compound; case; functional; remark; chain-axis polar displacement of the metal ions, s = 0.03 Å [Å]; chain-axis polar displacement of the metal ions, s = 0.08 Å [Å]; chain-axis polar displacement of the metal ions, s = 0.13 Å [Å]; chain-axis polar displacement of the metal ions, s = 0.18 Å [Å]; chain-axis polar displacement of the metal ions, s = 0.23 Å [Å]
NbOI2-type NbOBr2 monolayer; at +2% strain along the halogen-bridged axis with the other axis held, uniform polarization reversal at fixed lattice, s is the path length over all atoms; r2SCAN+rVV10; not checked against measurements; 0.10; 0.08; 0.05; 0.02; 0.00